Calculated properties

When an O vacancy with added N near the interface of amorphous HfO2 on amorphous InGaZn4O7 (0.9 Å into the amorphous InGaZn4O7 from interface 2) is calculated with r²SCAN (remark: one site in one model; the glass itself may hold the carrier; the defect moves or rebonds away from this site; includes a wider rearrangement of the stack; the same calculation in HSE06 missed its lab check), the thermodynamic transition level ε(+5/+4) relative to the valence band maximum of amorphous InGaZn₄O₇ is 0.49 eV.
When C on O's site with added H near the interface of amorphous Al2O3 on amorphous InGaZn4O7 (1.9 Å into the amorphous InGaZn4O7 from interface 1) is calculated with HSE06 (remark: one site in one model; the glass itself may hold the carrier; the passivant doesn't stay bonded at the defect; includes a wider rearrangement of the stack; this method missed its lab check), the thermodynamic transition level ε(0/-1) relative to the valence band maximum of amorphous InGaZn₄O₇ is 2.44 eV.